First-principles data

Crystal & Symmetry & Case & experiment & Functional & Remark & Result \\
\hline
Sc₂TaAsO₈ & Cmmm & - & - & N12 & - & calculated band gap 1.34 eV \\
InAlN₂ & Pmm2 & - & - & PET-OMAD-S (machine-learned potential) & - & V/N 12.8 Å³/atom \\
Ga₂AlB₂N₅ & R3m & - & - & PBEsol & - & average electron effective mass 0.41 m0 \\
YLu₃Sb₂S₂ & Cm & - & - & PBEsol & - & B_0 82 GPa \\
MoAs & P4/nmm & - & - & LDA & without LO-TO splitting & highest optical phonon frequency at Γ 271 1/cm \\
InGaTe₂ & Cm & - & - & GAM & doubtful: it relaxed to a cell whose proportions differ from the given one's by over 8% & V/N 39.1 Å³/atom \\
In₃Al₄As₇ & R3m & - & - & HSE06 & - & V/N 25.2 Å³/atom \\
MgHgZnS₃ & Imm2 & - & - & r²SCAN+D3(BJ)-ATM & - & static dielectric constant κ 11.5 \\
Ti₃Mg₂ & R3̄m & -0.8% equibiaxial strain in (0001) & - & MACE-MPA-0 (machine-learned potential) & - & elastic strain energy 1.014 meV/atom; average in-plane stress (tensile positive) -1.096 GPa \\
K₂AlTlI₆ & R3 & with the lattice vectors of K₂ScTlI₆ & - & PBEsol & - & static dielectric constant κ 12.2 \\
YGa₃Al₂N₆ & P4̄m2 & - & - & PBEsol & - & lowest zone-centre optic mode frequency (negative when imaginary) 58.09 1/cm; ε_∞ (isotropic average) 6.004; polarization-averaged long-wavelength refractive index 2.450 \\
B3 MgSe & - & - & - & PBEsol & - & V/N 26.1 Å³/atom \\
LuHBr₂ & P6₃/mmc & - & - & r²SCAN+rVV10 & - & calculated band gap 3.97 eV \\
TaRhPt & P63/mmc & - & - & PBEsol & - & B_0 277 GPa \\
Ta₄ZrNbW₂Co₄ & Amm2 & -0.75% equibiaxial strain in (001) & - & HSE06 & - & calculated band gap 0.00 eV \\
HfRh₄Zn₂Ga & P4/mmm & - & - & PBEsol & - & B_0 208 GPa \\
Cs₂SnBrCl₃I₂ & Fmm2 & - & - & HSE06 & - & calculated band gap 2.33 eV \\
Ir₂Cu₂Ni & C2/m & - & - & HSE03 & - & calculated band gap 0.00 eV \\
ScInN₂ & Pmmn & P = 2 GPa & - & r²SCAN & - & calculated lowest direct bandgap 2.402 eV \\
LaLuNb₂O₈ & Cm & -2% equibiaxial strain in (001) & - & HSE06 & - & calculated band gap 4.52 eV \\
GeTiO4 & Cc & -1% biaxial strain in the (100) plane & - & HSE12 & - & V/N 21.1 Å³/atom \\
MnCo2Sn & Fm-3m & +1.12% shear strain between [110] and [001] & unstrained MnCo2Sn (L2_1, Fm-3m): ordered moment 4 μB (for Mn) & PBEsol & - & density of states within about 0.2 eV of the Fermi energy 0.331 states/eV per atom; avg. Fermi velocity v_F 5.296 10⁵ m/s; spin polarisation near the Fermi level 82.00 %; maximum local spin moment 3.142 μ_B; elastic strain energy 0.613 meV/atom; stress in shear 1.365 GPa \\
Al5PAsSb3 & R3m & - & - & SCAN+rVV10 & - & average electron effective mass 0.15 m0 \\
LiZnPO₄ & I4̄ & - & - & HSE06 & - & calculated lowest direct bandgap 7.065 eV \\